First-principles data

PBEsol gives a neutral beryllium vacancy defect (site 1 of 5) in Be5O4S in R3m, no. 160 (40-atom cell, from the pure elements) a defect formation enthalpy ΔHf of 3.68 eV.

PBEsol predicts that CoZnTe2 in P-3m1 has a ΘD (elastic) of 244.9 K.

r2SCAN gives GeSiS4 in I-4, no. 82 a conduction-band effective mass of 0.94 m0.

LAK predicts that PdSeS in P21/c, no. 14 (remark: doubtful: it includes the strain energy of another functional's geometry) has a heat of formation of -0.29 eV per atom.

SCAN predicts that the (110) surface of ZrPtSi in F-43m (10.7 Å film) has a conduction band minimum below the vacuum level of 3.82 eV.

PET-OMAD-S (machine-learned potential) gives Sb4Se3S3 in Cm, no. 8 (remark: doubtful: it includes the strain energy of another functional's geometry) an energy relative to the composition-weighted average of Sb2S3 and Sb2Se3 in their R-3m forms of 6.129 meV/atom.

r2SCAN gives sulfur incorporated on the bromine sublattice in AuBr in Fddd, no. 70 (under +2% of biaxial strain in the (110) plane, 1 in 16) (remark: doubtful: it includes the strain energy of another functional's geometry) a substitution energy of 0.89 eV.

PBE predicts that the (100) surface of Ti4CN in C2/m (4.5 Å film) has a WF of 3.81 eV.

PBEsol predicts that vanadium incorporated on the tungsten sublattice in Li2WO4 in Fd-3m, no. 227 (1 in 4) has a total spin magnetic moment of the cell of 0.999 Bohr magnetons and a maximum local spin moment of 0.179 Bohr magnetons.

r2SCAN gives a neutral aluminum self-interstitial in Al3InO6 in R3, no. 146 (40-atom cell, from the pure elements) (remark: doubtful) a defect formation enthalpy ΔHf of 5.90 eV.

HSE06 predicts that the (11-20) surface plane of NiAs-type CrTe (8.1 Å film) (remark: doubtful: this k-mesh is coarse for a metal) has a WF of 4.44 eV.

LDA gives the (11-20) surface plane of Zn3SSe2 in P3m1, no. 156 (4.0 Å film) a calculated E_gap of 2.84 eV.